ScZrTaO6 [P42nm] | HSE06 | calculated widest gap in the density of states around EF 4.898 eV | calculated highest occupied to lowest unoccupied eigenvalue gap 4.898 eV
1T-Se2Ti, Cd_{Ti}, 1 in 9 | rVV10 | N(E) within ~0.4 eV of EF 0.379 states/eV per atom
KMg4Sb3 [#123], Cu_{Mg}, 1 in 16 | HLE17 (remark: doubtful) | total magnetization of the cell 0.250 μB | maximum site-projected spin moment 0.049 μB
BMgO3Rb [#198], Li_{i}⁰, 24-atom cell | r²SCAN+SOC | total magnetization of the cell 0.997 μB | maximum site-projected spin moment 0.097 μB | magnitude of the largest atomic orbital magnetic moment 0.000 μB
CHfN4Y4 [#87] | PET-OMat-S (machine-learned potential) | C44 125.2 GPa | frequency of the highest optical mode at Γ in the computed cell 524.0 cm⁻¹ | mixing energy relative to Y4HfN5 and Y4HfC5 in the I4/m structure -51.09 meV atom⁻¹ | Hill-averaged Poisson ratio 0.196 | longitudinal sound velocity vl (polycrystalline) 6.849 km s⁻¹ | polycrystalline transverse sound velocity 4.212 km s⁻¹
AlIn3Br12 [C2] | rev-vdW-DF2 | calculated energy band gap 2.3 eV
Mg2AgAlSe4 [I-42m], (100) surface, 5.9 Å film | HSEsol | conduction band minimum below the vacuum level 4.2 eV
P4Se3Y8 [#12], V_{P}⁰ (site 3 of 3), 30-atom cell | r²SCAN | average outward breathing displacement of the defect's nearest neighbours 0.073 Å | largest atomic shift in the host crystal 0.094 Å
LaYPd6 [P4/mmm], Ca substituting for Y, 1 in 4 | r²SCAN | lattice parameter a 4.159 Å | c-axis length 8.275 Å | avg. dopant–NN distance (12 neighbors) 2.923 Å | volume change per atom 0.068 %
CSV2 [#166] | r²SCAN | bulk modulus B 193 GPa
Ni5U [#216], U_{Ni}⁰ (6-fold site), 24-atom cell, Ni-rich | HSE06 (remark: doubtful: it includes the strain energy of another functional's geometry) | E_f 2.4 eV
inverse spinel Fe2NiO4 [#74] | r²SCAN+rVV10 | calculated widest gap in the density of states around EF 0.465 eV | calculated highest occupied to lowest unoccupied eigenvalue gap 0.465 eV